DFT results

[LDA] PtSeTe(11-20) (No. 156), thickness t = 9.8 Å: E_vac − E_F = 5.0 eV
[PBE] NiSi (nickel monosilicide), (001) thin film, about 8 Å thick, with cobalt in place of the outermost nickel: E_vac − E_F = 4.4 eV
[PW91] Fe3C (iron carbide), (100) thin film, about 8 Å thick, with osmium in place of the outermost iron (remark: doubtful): E_vac − E_F = 5.3 eV
[PBEsol] PtCrSb2(10-10) (No. 164), thickness t = 14.3 Å: E_vac − E_F = 4.7 eV
[PBE] InAlSTe2, two-dimensional (2D) nanosheet (remark: doubtful): E_vac − E_F = 5.4 eV
[r²SCAN] NbSSe (No. 186), two-dimensional (2D) nanosheet, 1L (remark: doubtful): E_vac − E_F = 5.8 eV
[PBEsol] MnFe2(0001) (No. 164), thickness t = 11.9 Å (remark: doubtful): E_vac − E_F = 4.1 eV
[LDA] Au (gold), (110) thin film, about 9 Å thick, with silver in place of the outermost gold: E_vac − E_F = 4.7 eV
[PBE] B27 titanium monosilicide(100), thickness t = 16.3 Å: E_vac − E_F = 2.9 eV
[PBEsol] Pb, (0001) film, about 15 Å thick, with Sn for the outermost Pb: E_vac − E_F = 3.9 eV
[PBE] MnP-type tungsten phosphide(100) (No. 62), thickness t = 5.8 Å: E_vac − E_F = 5.0 eV
[PBE] TiW4(010) (No. 69), thickness t = 6.7 Å: E_vac − E_F = 4.8 eV
[rev-vdW-DF2] In (indium) (No. 139), (100) surface plane, thickness t = 5.0 Å: E_vac − E_F = 4.2 eV [experimental value: In (I4/mmm): work function 4.2 eV (clean surface in vacuum)]
[PBEsol] Sn3SSe5, phosphorus dopant on a selenium site (site 4 of 5) in a sheet, 1 out of 15: E_vac − E_F = 5.9 eV
[PBE] half-Heusler TiPtGe(110) (No. 216), thickness t = 8.5 Å: E_vac − E_F = 4.2 eV
[r²SCAN] CoAl6(010) (No. 71), thickness t = 5.6 Å: E_vac − E_F = 4.4 eV
[r²SCAN] Ti2HfCN2 (Imm2), (010) surface, 8.7 Å film: E_vac − E_F = 2.9 eV
[PBE] CdPb(11-20) (No. 187), thickness t = 8.5 Å: E_vac − E_F = 3.7 eV
[PBE] ordered Hf0.5Zr0.5N(11-20) (No. 187), thickness t = 6.3 Å: E_vac − E_F = 3.7 eV
[RPBE] W2MoSiGe5(001) (No. 5), thickness t = 20.2 Å: E_vac − E_F = 4.2 eV
[PW91] TiPtSi(001) (No. 62), thickness t = 11.1 Å: E_vac − E_F = 4.0 eV
[r²SCAN] Ni2GaAl (Fm-3m), (110) surface, 4.1 Å film: E_vac − E_F = 4.9 eV
[r²SCAN] Fe3Co2Pt (P4/mmm), (110) surface, 7.8 Å film: E_vac − E_F = 4.9 eV
[vdW-DF-C09] W2MoSi6(001) (No. 21), thickness t = 13.2 Å: E_vac − E_F = 4.3 eV